Simulation summary

| Crystal | Space group | Method | Density of states within about 0.2 eV of the Fermi level [states/eV per atom] | Mean Fermi velocity [10⁵ m/s] |
|---|---|---|---|---|
| TaMo2Ni | No. 166 | optB88-vdW | 0.943 | 3.983 |